Simulation summary

## monoclinic In₂Y₄O₉ in Cm, monoclinic
TM results
remark: doubtful: it includes the strain energy of another functional's geometry
heat of formation: -2.97 eV per atom

## double perovskite RhLa₂MgO₆
HSE06 hybrid DFT results
calculated band gap Eg: 1.49 eV

## monoclinic Ag₆YMg₅ in P2/m, monoclinic
GGA-PBEsol results
heat of formation: -0.25 eV per atom

## Np2Ni2In in P4/mbm, Ga substituting for In, 1 in 6
MACE-MPA-0 (machine-learned potential) results
remark: not the ground state
substitution energy: -0.39 eV

## orthorhombic TiZnN₂ in Pna2₁, orthorhombic, In substitutional on Ti (In_{Ti}), 1 in 8
GGA-PBEsol results
remark: doubtful: the moment doesn't fit the electron count, so bands are partly filled on this k-mesh
calculated largest Eg near the Fermi energy: 2.439 eV
calculated energy of the lowest unoccupied state relative to the highest occupied state: 0.000 eV

## La2Pd4As3Te in P-4m2, neutral As-on-Pd antisite (site 3 of 3), 30-atom cell, from the pure elements
PET-OMat-S (machine-learned potential) results
E_f: 1.45 eV

## Rb2WClI3Br2 in Cm
r2SCAN meta-GGA results
ρ: 4.693 g/cm³
avg. NN distance rNN: 2.799 Å
lattice parameter along the a axis: 10.11 Å
lattice parameter b: 11.47 Å
c: 7.571 Å
interaxial angle β in the conventional cell: 131.4 degrees

## tetragonal Rb₂PoBr₆ in I4/m, tetragonal, neutral vacant Br site (Va_{Br}) (3-fold site), 36-atom cell
r2SCAN meta-GGA results
maximum host-atom displacement: 0.545 Å